orthorhombic CdInBr3 (Pnma); r²SCAN+rVV10; mean atomic volume: 30.0 Å^3/atom